At the r²SCAN-D4//ωB97X-D3(BJ) level, cleavage of the ZrCl2(NH2)–NH2 bond in gas-phase ZrCl2(NH2)2 (remark: not checked against measurements) shows a D_0 of 4.07 eV.